{"compound": "ZnRhTe", "space_group": "F-43m", "method": "SOGGA", "V/N [Å³/atom]": 18.6}
{"compound": "Ge2SeTe", "space_group": "Cm", "system": "-1.5% biaxial strain in the (001) plane", "method": "DFT-PBEsol", "V/N [Å³/atom]": 23.6}
{"compound": "ordered Mg0.5Hg0.5Se", "space_group": "R3m, rhombohedral", "method": "DFT-PBEsol", "enthalpy of formation [eV/atom]": -0.70}
{"compound": "Fr2HfCl6", "space_group": "P-3m1", "method": "SG4", "V/N [Å³/atom]": 32.6}
{"compound": "OZn", "space_group": "R3m, rhombohedral", "system": "under biaxial strain of -1% in the (10-10) plane", "method": "DFT-PBEsol", "conduction-band effective mass [m0]": 0.12, "expt.": "unstrained OZn (wurtzite, P63mc): electron mass 0.28 m_e (isotropic)"}
{"compound": "HfSe10Sn4", "space_group": "P-3m1, trigonal", "system": "(0001) biaxial strain, ε∥ = +1.5%, ε⊥ = 0", "method": "DFT (LDA)", "computed band gap [eV]": 0.42}
{"compound": "BaEuIrZn6", "space_group": "P3m1, trigonal", "method": "hybrid DFT (HSE06)", "N(E) within ~0.2 eV of EF [states/eV per atom]": 0.413, "spin polarization near the Fermi level [%]": 4.72, "largest atomic spin magnetic moment [μB]": 6.998}
{"compound": "Zr2ZnO", "space_group": "Cmcm", "method": "N12", "N(E) within ~0.2 eV of EF [states/eV per atom]": 0.485}